With SCAN, we obtain for Sc2In3AlN6 in P31m an onset of strong absorption (10 per μm) of 3.393 eV, a reflectance at 589 nm of 20.46 %, a refractive index at 589 nm of 2.624, a refractive index at 193 nm of 2.165 and an extinction coefficient at 193 nm of 1.849.

With LDA, we obtain for ZrTeSe4 in No. 10 an onset of strong absorption (10 per μm) of 1.192 eV, a reflectance at 589 nm of 46.83 %, a refractive index at 589 nm of 3.704, an extinction coefficient at 589 nm of 2.395, a refractive index at 193 nm of 1.286 and an extinction coefficient at 193 nm of 1.674.